DFT results

We ran RPBE + transition-state theory with a kT/h prefactor on a Si dangling bond (backed by one Ge, one O and one Si) near the interface of HfO2/SiO2 on Si0.75Ge0.25(001) strained to Si (0.6 Å into the Si0.75Ge0.25 from interface 1, the upper (001) face of Si0.75Ge0.25 against SiO2, total charge 0, reaction: Si-H → H in one of that atom's back bonds) (remark: one path at one site in one model; the same calculation in HSE06 missed its lab check) and found that its common logarithm of the forward rate coefficient in s⁻¹, with zero-point correction, at 125 °C is -11.8 and its common logarithm of the forward rate coefficient in s⁻¹, with zero-point correction, at 400 °C is -1.5. When an N dangling bond (backed by two Si) near the interface of nitrided SiO2 on Si0.75Ge0.25(110) strained to Si (0.3 Å into the amorphous SiO2 from interface 2, total charge +1, reaction: N-H → bare N + H in a nearby bond) is calculated with HISS + transition-state theory with a kT/h prefactor (remark: one path at one site in one model; the bonds that change differ from those named; a carrier stays in the bands, so the reacting atoms have another charge; not checked against measurements), the common logarithm of the forward rate coefficient in s⁻¹, with zero-point correction, at 125 °C is -29.1 and the common logarithm of the forward rate coefficient in s⁻¹, with zero-point correction, at 400 °C is -11.7. When an interfacial Si dangling bond (O₂Si back-bonds) at the Si(110)/SiO2 interface (1.4 Å into the amorphous SiO2 from interface 1, total charge +1, reaction: Si-H + H on an anion → bare Si + H2) is calculated with r²SCAN + transition-state theory with a kT/h prefactor (remark: one path at one site in one model; the same calculation in HSE06 missed its lab check), the common logarithm of the forward rate coefficient in s⁻¹, with zero-point correction, at 125 °C is 10.6, the common logarithm of the forward rate coefficient in s⁻¹, with zero-point correction, at 400 °C is 11.8, the base-10 logarithm of the reverse rate constant (s⁻¹) including zero-point energy at 125 °C is 9.3 and the base-10 logarithm of the reverse rate constant (s⁻¹) including zero-point energy at 400 °C is 11.0. When an In dangling bond (back-bonded to two P and one O) near the Al2O3/In-terminated InP(001) interface (0.5 Å into the InP from interface 1, the upper cation-terminated (001) face of InP against Al2O3, total charge 0, reaction: In• + H2 → In-H + H) is calculated with LC-ωPBE + transition-state theory with a kT/h prefactor (remark: one path at one site in one model; the released atom ends up bonded, not free; not checked against measurements), the common logarithm of the forward rate coefficient in s⁻¹, with zero-point correction, at 125 °C is -0.9 and the common logarithm of the forward rate coefficient in s⁻¹, with zero-point correction, at 400 °C is 5.0.